Simulation summary

With MACE-MPA-0 (machine-learned potential), we obtain for a Ti atom occupying a Nb lattice site (Ti_{Nb}) (site 2 of 2) in La1 Nb2 O8 Y1 [C2, #5] (on 1 of 4 sublattice sites) a substitution energy of 0.41 eV.
With DFT (PBEsol), we obtain for a Ni atom occupying a Co lattice site (Ni_{Co}) (next to 6 Co, 1 Ge and 6 Si) in Co4 Ge1 Si3 [R3, #146] (on 1 of 16 sublattice sites) a substitution energy of 0.09 eV.
With DFT (PBEsol), we obtain for Sn substituting for Al in ScAlIn2O6 [R3] (1 in 4) a substitution energy of 4.65 eV.
With SCAN, we obtain for a P atom occupying a Si lattice site (P_{Si}) in Ge7 Si1 [P3m1, #156] (on 1 of 4 sublattice sites) (remark: doubtful: it includes the strain energy of another functional's geometry) a substitution energy of 0.42 eV.
With PET-OMat-S (machine-learned potential), we obtain for a Sn atom occupying a Sb lattice site (Sn_{Sb}) (next to 1 Ga and 3 In) in As1 Ga2 In1 Sb2 [P3m1, #156] (on 1 of 8 sublattice sites) a substitution energy of 0.55 eV.
With SCAN, we obtain for Al substituting for Si (site 2 of 2) in 4H-SiC [P63mc] (1 in 16) (remark: doubtful: it includes the strain energy of another functional's geometry) a substitution energy of 1.68 eV.
Calculations on a Bi atom occupying a Mo lattice site (Bi_{Mo}) (next to 6 Te) in Mo2 S1 Se1 Te2 [P3m1, #156] (on 1 of 8 sublattice sites) with r²SCAN+rVV10 yield a substitution energy of 4.24 eV.
Calculations on a Te atom occupying a P lattice site (Te_{P}) in As3 Ga4 P1 [P-43m, #215] (on 1 of 4 sublattice sites) with DFT (PBE) (remark: doubtful: it includes the strain energy of another functional's geometry) yield a substitution energy of 0.95 eV.
Calculations on Cl substituting for Te in MgZnTe2 [P-4m2] (1 in 16) with DFT (r2SCAN) yield a substitution energy of 0.61 eV.
With DFT-LDA, we obtain for As substituting for S (next to 1 Cd and 3 Hg) in CdHgS2 [P3m1] (1 in 18) (remark: doubtful: it includes the strain energy of another functional's geometry) a substitution energy of 1.69 eV.
Calculations on an In atom occupying a Ge lattice site (In_{Ge}) in Ge1 O8 Si1 Sn2 [Cmmm, #65] (on 1 of 4 sublattice sites) with SevenNet-l3i5 (machine-learned potential) yield a substitution energy of 0.81 eV.
With r²SCAN+D3(BJ), we obtain for a Sc atom occupying a Hf lattice site (Sc_{Hf}) (next to 4 S and 2 Se) in Hf3 S5 Se3 Zr1 [Cm, #8] (on 1 of 6 sublattice sites) (remark: doubtful) a substitution energy of 0.39 eV.
Calculations on a Nb atom occupying a Si lattice site (Nb_{Si}) in Al2 O6 Si1 Zn1 [P-3m1, #164] (on 1 of 4 sublattice sites) with DFT-LDA (remark: doubtful: it includes the strain energy of another functional's geometry) yield a substitution energy of 0.34 eV.
Calculations on Br substituting for Te (site 4 of 8) in VMo3Te8 [Pm] (1 in 16) with DFT (r2SCAN) (remark: doubtful: it includes the strain energy of another functional's geometry) yield a substitution energy of -0.45 eV.
Calculations on I substituting for Te (site 1 of 4) in Sb4SeSTe4 [P1] (1 in 12) with DFT (PBE) yield a substitution energy of 0.05 eV.
Calculations on a Ga atom occupying a Ge lattice site (Ga_{Ge}) in C2 Ge1 Si2 Sn1 [P3m1, #156] (on 1 of 9 sublattice sites) with DFT (r2SCAN) (remark: doubtful) yield a substitution energy of -0.03 eV.